Calculated properties

vdW-DF3-opt2 gives ordered Cd₀.₆Hg₀.₄Se (Imm2) a theoretical band gap Eg of 0.0 eV.

r2SCAN predicts that the (10-11) surface of Pd3Sn4 (R-3m) (3.7 Å film) has a theoretical band gap Eg of 0.0 eV.

HSE06 gives Mg₂Cd₂S₃Te (R3m) a theoretical band gap Eg of 1.4 eV.

B3PW91 gives Pb₄Cd₂O₄BrCl₃ (P1) a theoretical band gap Eg of 3.7 eV.